First-principles data

With r²SCAN, we obtain for Li3Ti4SbO12 (R3, rhombohedral) a volume of 10.0 Å³/atom.